Relaxed structures from a DFT study of a recoiling Mo atom in MoS2; 2H polytype, bonded to 6 S, 150-atom cell at 0 K, at r2SCAN+rVV10's lattice, away from that neighbour, 42° from pointing at a bonded neighbour, 47° from the c axis, on a line that passes 1.3 Å from the S atom 3.8 Å ahead

They can include metastable forms, forms that only their symmetry keeps from distorting, and reference structures, such as a clean host or a free molecule. Many lattices were held, and may come from another functional. Learned potentials proposed many of the starting structures, and made any amorphous part.

A supercell after a recoil (50 Mo and 100 S atoms), relaxed in r2SCAN:
150
Lattice="6.3464 5.4961 -12.4355 1.5866 8.2442 12.4355 15.8659 0 0" pbc="T T T"
S 11.199 6.477 -10.75
S 14.38 6.468 -10.792
S 17.551 6.474 -10.781
S 20.75 6.493 -10.655
S 7.943 6.531 -10.51
Mo 8.068 4.624 -9.17
Mo 11.228 4.634 -9.204
Mo 14.384 4.639 -9.233
Mo 17.543 4.635 -9.226
Mo 20.708 4.616 -9.21
Mo 9.66 7.379 -9.178
Mo 12.813 7.391 -9.228
Mo 15.956 7.388 -9.236
Mo 19.099 7.394 -9.23
S 12.816 3.716 -7.668
S 15.963 3.719 -7.678
S 19.106 3.682 -7.67
S 14.389 6.47 -7.678
S 17.508 6.468 -7.674
S 6.443 3.693 -7.644
S 9.672 3.672 -7.644
S 11.283 6.466 -7.65
S 20.482 6.335 -7.509
S 8.384 6.283 -7.351
Mo 6.486 7.363 -6.933
S 6.487 7.369 -4.569
S 4.87 4.612 -4.534
S 8.057 4.612 -4.521
S 11.229 4.632 -4.525
S 14.395 4.633 -4.528
S 17.563 4.628 -4.537
S 9.662 7.388 -4.521
S 12.814 7.384 -4.526
S 15.975 7.382 -4.536
S 19.138 7.383 -4.543
S 8.068 10.148 -4.533
S 11.225 10.134 -4.524
S 14.392 10.134 -4.532
S 17.565 10.136 -4.542
S 20.735 10.148 -4.543
Mo 3.284 3.714 -2.979
Mo 6.462 3.718 -2.972
Mo 9.641 3.712 -2.972
Mo 12.813 3.717 -2.972
Mo 15.982 3.717 -2.977
Mo 4.86 6.455 -3.006
Mo 8.076 6.452 -2.985
Mo 11.232 6.466 -2.971
Mo 14.398 6.465 -2.975
Mo 17.565 6.464 -2.987
Mo 6.466 9.235 -3.006
Mo 9.638 9.216 -2.97
Mo 12.811 9.216 -2.973
Mo 15.982 9.215 -2.985
Mo 19.157 9.215 -2.992
S 6.461 7.384 -1.475
S 3.283 1.888 -1.418
S 6.46 1.888 -1.42
S 9.637 1.883 -1.42
S 12.813 1.885 -1.417
S 15.981 1.889 -1.418
S 4.867 4.643 -1.43
S 8.053 4.634 -1.42
S 11.226 4.633 -1.418
S 14.401 4.633 -1.418
S 17.565 4.636 -1.425
S 9.641 7.38 -1.419
S 12.817 7.384 -1.419
S 15.987 7.384 -1.43
S 19.158 7.38 -1.442
S 8.04 10.133 -1.429
S 11.223 10.133 -1.419
S 14.4 10.131 -1.425
S 17.572 10.129 -1.437
S 20.746 10.13 -1.441
S 6.446 3.724 1.646
S 9.627 3.727 1.641
S 4.868 6.468 1.643
S 8.041 6.477 1.639
S 11.214 6.477 1.644
S 6.461 9.23 1.646
S 12.799 9.229 1.648
S 15.97 9.225 1.647
S 19.142 9.223 1.64
S 17.554 11.968 1.648
S 3.253 3.696 1.687
S 12.816 3.717 1.663
S 14.383 6.479 1.655
S 17.562 6.471 1.662
S 9.624 9.233 1.652
S 8.051 12.015 1.697
S 11.201 11.982 1.691
S 14.38 11.972 1.655
S 20.735 11.97 1.667
S 15.966 3.702 1.768
Mo 4.873 4.646 3.21
Mo 8.038 4.644 3.192
Mo 11.203 4.649 3.201
Mo 14.362 4.677 3.203
Mo 17.575 4.672 3.217
Mo 6.454 7.392 3.192
Mo 9.626 7.393 3.195
Mo 12.795 7.404 3.202
Mo 15.972 7.404 3.208
Mo 19.153 7.402 3.199
Mo 8.039 10.136 3.216
Mo 11.219 10.127 3.213
Mo 14.387 10.14 3.203
Mo 17.556 10.138 3.198
Mo 20.724 10.125 3.201
S 9.616 3.73 4.747
S 8.039 6.475 4.744
S 11.206 6.481 4.75
S 6.465 3.733 4.753
S 12.771 3.743 4.76
S 3.309 3.752 4.783
S 4.875 6.484 4.751
S 14.369 6.515 4.761
S 17.578 6.522 4.76
S 6.447 9.21 4.754
S 9.626 9.21 4.759
S 12.806 9.221 4.759
S 15.974 9.23 4.758
S 19.142 9.222 4.754
S 15.976 3.994 4.911
S 3.293 7.388 7.909
S 6.459 7.384 7.91
S 9.632 7.386 7.903
S 12.806 7.392 7.9
S 15.986 7.391 7.901
S 4.873 10.124 7.908
S 8.048 10.128 7.91
S 11.224 10.127 7.909
S 14.398 10.132 7.909
S 17.569 10.13 7.906
Mo 14.395 6.473 9.449
Mo 1.705 6.474 9.458
Mo 4.874 6.47 9.465
Mo 8.049 6.468 9.459
Mo 11.222 6.469 9.451
Mo 3.287 9.216 9.462
Mo 6.459 9.215 9.464
Mo 9.636 9.214 9.462
Mo 12.812 9.215 9.461
Mo 15.984 9.216 9.461
S 3.286 7.389 11.019
S 6.462 7.384 11.016
S 9.637 7.38 11.01
S 12.809 7.381 11.007
S 15.979 7.385 11.013

A supercell after a recoil (50 Mo and 100 S atoms), relaxed in r2SCAN:
150
Lattice="6.3464 5.4961 -12.4355 1.5866 8.2442 12.4355 15.8659 0 0" pbc="T T T"
S 11.23 6.487 -10.756
S 14.39 6.461 -10.799
S 17.525 6.458 -10.802
S 20.666 6.473 -10.766
S 8.032 6.558 -10.53
Mo 15.962 7.396 -9.258
Mo 19.1 7.378 -9.256
Mo 14.392 4.636 -9.228
Mo 17.527 4.628 -9.239
Mo 8.073 4.705 -9.183
Mo 11.249 4.659 -9.197
Mo 20.655 4.689 -9.238
Mo 12.84 7.394 -9.233
Mo 9.76 7.406 -9.114
S 9.656 3.734 -7.657
S 12.826 3.721 -7.656
S 15.966 3.724 -7.667
S 19.107 3.713 -7.687
S 6.432 3.8 -7.68
S 20.625 6.41 -7.678
S 14.417 6.48 -7.685
S 17.521 6.47 -7.696
S 11.345 6.459 -7.617
S 8.267 6.456 -7.411
Mo 7.872 8.609 -6.821
S 8.037 10.05 -4.599
S 4.867 4.617 -4.54
S 8.048 4.617 -4.533
S 11.227 4.62 -4.536
S 14.396 4.626 -4.536
S 17.565 4.625 -4.537
S 6.475 7.352 -4.541
S 9.641 7.369 -4.535
S 12.822 7.374 -4.534
S 15.981 7.372 -4.532
S 19.142 7.367 -4.539
S 11.239 10.126 -4.538
S 14.398 10.122 -4.534
S 17.559 10.12 -4.534
S 20.716 10.12 -4.535
Mo 3.282 3.706 -2.983
Mo 6.457 3.711 -2.982
Mo 9.637 3.709 -2.983
Mo 12.812 3.706 -2.984
Mo 15.98 3.704 -2.986
Mo 4.866 6.449 -2.991
Mo 8.054 6.452 -2.98
Mo 11.233 6.455 -2.986
Mo 14.399 6.454 -2.979
Mo 17.564 6.452 -2.979
Mo 6.442 9.192 -2.999
Mo 9.644 9.2 -2.998
Mo 12.812 9.206 -2.981
Mo 15.979 9.203 -2.979
Mo 19.146 9.2 -2.982
S 8.039 10.13 -1.479
S 3.276 1.871 -1.432
S 6.457 1.879 -1.432
S 9.636 1.877 -1.433
S 12.814 1.87 -1.435
S 15.979 1.868 -1.438
S 4.866 4.626 -1.43
S 8.048 4.623 -1.429
S 11.226 4.625 -1.431
S 14.399 4.618 -1.426
S 17.561 4.617 -1.424
S 6.455 7.37 -1.439
S 9.642 7.379 -1.436
S 12.812 7.373 -1.427
S 15.981 7.37 -1.423
S 19.152 7.367 -1.429
S 11.216 10.128 -1.438
S 14.393 10.124 -1.428
S 17.564 10.12 -1.428
S 20.737 10.119 -1.436
S 6.476 3.745 1.631
S 9.635 3.734 1.607
S 12.813 3.727 1.648
S 8.061 6.521 1.624
S 11.23 6.515 1.634
S 6.475 9.275 1.646
S 17.541 11.943 1.649
S 20.699 11.955 1.647
S 3.31 3.721 1.731
S 17.57 6.446 1.728
S 4.879 6.513 1.651
S 14.416 6.473 1.683
S 12.811 9.243 1.666
S 15.977 9.19 1.692
S 19.135 9.206 1.669
S 9.637 9.284 1.653
S 11.215 12.01 1.703
S 14.389 11.963 1.669
S 8.068 12.076 1.685
S 16.04 3.65 1.937
Mo 4.941 4.698 3.204
Mo 8.072 4.671 3.164
Mo 11.194 4.664 3.168
Mo 6.484 7.435 3.189
Mo 9.638 7.433 3.185
Mo 12.806 7.412 3.213
Mo 19.171 7.397 3.237
Mo 14.395 10.138 3.228
Mo 17.558 10.131 3.225
Mo 20.724 10.134 3.204
Mo 8.05 10.2 3.21
Mo 11.228 10.155 3.226
Mo 17.642 4.568 3.298
Mo 14.324 4.661 3.258
Mo 15.974 7.374 3.263
S 9.625 3.743 4.723
S 12.676 3.722 4.749
S 6.547 3.756 4.735
S 8.068 6.502 4.729
S 11.201 6.494 4.737
S 4.935 6.531 4.764
S 14.357 6.495 4.792
S 17.588 6.451 4.796
S 12.804 9.23 4.776
S 15.979 9.225 4.79
S 19.154 9.229 4.777
S 6.473 9.262 4.751
S 9.624 9.252 4.757
S 3.62 3.74 4.918
S 15.398 3.488 5.005
S 3.296 7.382 7.871
S 6.464 7.377 7.895
S 9.631 7.374 7.9
S 12.8 7.372 7.895
S 15.962 7.38 7.87
S 4.876 10.124 7.894
S 8.046 10.125 7.899
S 11.219 10.123 7.898
S 14.39 10.124 7.893
S 17.565 10.126 7.886
Mo 1.695 6.458 9.396
Mo 4.869 6.461 9.44
Mo 14.393 6.457 9.444
Mo 3.284 9.205 9.435
Mo 12.808 9.205 9.447
Mo 15.98 9.203 9.436
Mo 8.045 6.458 9.453
Mo 11.218 6.456 9.453
Mo 6.457 9.207 9.45
Mo 9.633 9.208 9.451
S 3.266 7.368 10.978
S 6.45 7.374 11.001
S 9.631 7.376 11.004
S 12.811 7.374 11
S 15.994 7.366 10.979
